We ran r2SCAN on HSE06 geometries on Cu at the Si position in disilicon dinitride oxide (Cmc2₁) (charge +1, spin 2, about C1 symmetry, nucleus: Cu with 1 O at 1.78 Å and 3 N at 1.85 to 1.97 Å, part of the defect and with the most spin) (remark: not checked against measurements) and found that its copper-63 quadrupolar coupling constant is 25.5 MHz.

We ran r2SCAN on HSE06 geometries on Cu on Ti's site in anatase TiO2 (I41/amd) (charge +1, spin 2, about Cs symmetry, nucleus: Cu with 6 O at 1.94 to 2.04 Å, part of the defect and with the most spin) (remark: not checked against measurements; a lower, rearranged state exists) and found that its copper-63 quadrupolar coupling constant is -1.72 MHz.